First-principles data

We ran r2SCAN on AuAg8 in I4/mmm (+0.5% biaxial strain in the (001) plane) and found that its εzz (z normal to the (001) plane) is -0.737 %.
When EuNiSn₃ in I4mm, no. 107 (-1.6% biaxial strain in the (001) plane) is calculated with PBEsol, the εzz (z normal to the (001) plane) is 1.501 %.
We ran r2SCAN on CrMo₈ in I4/mmm, no. 139 (+2% biaxial strain in the (001) plane) and found that its εzz (z normal to the (001) plane) is -1.208 %.
When AlNbW₆ in P4/mmm, no. 123 (+0.8% biaxial strain in the (001) plane) is calculated with r2SCAN, the εzz (z normal to the (001) plane) is -0.835 %.
We ran r2SCAN on AuPt₉Sn₂ in P4/mmm, no. 123 (+1% biaxial strain in the (001) plane) and found that its εzz (z normal to the (001) plane) is -1.459 %.
When cerium fluorosulfide (CeSF) in P4/nmm, no. 129 (+1.5% biaxial strain in the (001) plane) is calculated with PBEsol, the εzz (z normal to the (001) plane) is -1.325 %.
We ran r2SCAN on ZrTiZnGa in I-4m2 (-2.4% biaxial strain in the (001) plane) and found that its εzz (z normal to the (001) plane) is 2.982 %.
We ran r2SCAN on Sn4GeTe5 in I4 (+3% biaxial strain in the (001) plane) and found that its εzz (z normal to the (001) plane) is -0.044 %.